formula	system	theory	remark	result
zincblende cadmium telluride	substitutional indium impurity at the cadmium site paired with a substitutional chlorine impurity at the tellurium site (In_Cd–Cl_Te), charge 0, C3v symmetry, local vibrational mode: the only one, 2-fold degenerate	RPBE at r2SCAN's lattice	may lie within the host's longitudinal optical band	harmonic vibrational frequency (64-site supercell, single k-point) 160 cm^-1
hydroxylated m-ZrO₂(001) with 7.5 bridging OH/nm²	band of the antisymmetric Zr-O stretch of OH bonded to two Zr (2 modes per cell) at the reacting site after the step O-H* + MoO2Cl2 → O-MoO2Cl* + HCl, cell area 1.1 nm²	rev-vdW-DF2	such values missed their lab check in r2SCAN+rVV10; the product may have lower forms; less sure, as it couples to atoms that were held	intensity-weighted band centre (harmonic) 509 cm^-1
α-cristobalite SiO₂(101) with a single-silanol density of 4.9 nm⁻²	band of the O-C stretch of CH3 bonded to O (mixed with the Hf-O stretch of O bonded to C and Hf; the higher in wavenumber of 2 such; one mode per cell) at the reacting site after the step O-Hf(OMe)3* + H2S → O-Hf(OMe)2(SH)* + MeOH (earlier: Hf(OMe)4 monomer binds at O-H and loses OMe as MeOH), cell area 1.6 nm²	r2SCAN+rVV10	such values missed their lab check in r2SCAN+rVV10; the product may have lower forms	harmonic frequency 1209 cm^-1; harmonic frequency ω of the deuterated analog (D for H) 1205 cm^-1
4H-silicon carbide	oxygen interstitial defect paired with a substitutional aluminum impurity at the silicon site (Oᵢ–Al_Si), 4H polytype, charge 0, Cs symmetry, local vibrational mode: the highest of 2, mainly a stretch of C-O	RPBE at r2SCAN's lattice	-	harmonic vibrational frequency 1212 cm^-1
hydroxylated monoclinic HfO2(-111), with 2.3 terminal OH and 2.3 bridging OH per nm²	band of the Si-C stretch of CH2 bonded to C and Si (one mode per cell) at the reacting site after the step O-H* + Si(nPr)Cl3 → O-Si(nPr)Cl2* + HCl, 1.3 nm² cell	rev-vdW-DF2	such values missed their lab check in r2SCAN+rVV10; the product may have lower forms	harmonic frequency 708 cm^-1
Ir(111), with a quarter layer of O in fcc hollows (2×2)	band of the bend of CH bonded to two C and Ir (mixed with the C-C stretch of CH bonded to two C and Ir; the 4th highest in wavenumber of 6 such; one mode per cell) at the reacting site after the step RuCp2 → Ru(C5H5)* + C5H5*, cell area 1.0 nm²	DFT-PBEsol	such values missed their lab check in r2SCAN+rVV10; the product may have lower forms	harmonic frequency 1044 cm^-1
Si(110) covered with hydrogen except at the reacting site	band of the Ge-H stretch of GeH bonded to Ge and two Si (one mode per cell) at the reacting site before the step CH3* + H* → CH4(g) (at two bonded surface atoms (Ge-CH3 and Ge-H)), cell area 1.3 nm²	rev-vdW-DF2	-	harmonic frequency 1966 cm^-1
alpha-tin monoxide	hydrogen interstitial defect (Hᵢ), charge +1, C1 but nearly Cs symmetry, local vibrational mode: the highest of 3, mainly a stretch of O-H	HSE06 at r2SCAN's lattice	the structure may be metastable in r2SCAN	harmonic vibrational frequency 3410 cm^-1
Si₃N₄ (amorphous, surface NH₂: 4.3 nm⁻², surface NH: 4.3 nm⁻²)	band of the N-H stretch of hydrogen-bonded NH bonded to two Si (one mode per cell) at the reacting site before the step N-H* + Hf(NMe2)4 → N-Hf(NMe2)3* + HNMe2, cell area 1.2 nm²	DFT-PBEsol	such values missed their lab check in r2SCAN+rVV10; one small patch, and a learned potential made the glass	harmonic frequency 3255 cm^-1
a-InGaZnO₄ terminated by OH at an areal density of 6.9 nm⁻²	band of the twist of CH2 bonded to C and N (mixed with the wag of CH2 bonded to C and N; the higher in wavenumber of 2 such; one mode per cell) at the reacting site before the step O-H* + O-SiH2(NEt2)* → (O)2SiH2* + HNEt2 (earlier: SiH2(NEt2)2 binds at O-H and loses NEt2 as HNEt2), cell area 1.2 nm²	rev-vdW-DF2	such values missed their lab check in r2SCAN+rVV10; one small patch, and a learned potential made the glass	harmonic frequency 1316 cm^-1
zircon-type ZrSiO₄	substitutional phosphorus impurity at the silicon site paired with a substitutional fluorine impurity at the oxygen site (P_Si–F_O), charge 0, Cs symmetry, local vibrational mode: the only one, mostly of atoms other than the defect's P and F, in a phonon gap	DFT (r2SCAN)	its lab check passed, but had no case like this	harmonic vibrational frequency 832 cm^-1
zincblende zinc sulfide	substitutional phosphorus impurity at the sulfur site (P_S), charge -1, Td symmetry, local vibrational mode: the 2nd highest of 2, mostly of atoms other than the defect's P, in a phonon gap	DFT (r2SCAN)	its lab check passed, but had no case like this	harmonic vibrational frequency 230 cm^-1; harmonic vibrational frequency (64-site supercell, single k-point) 231 cm^-1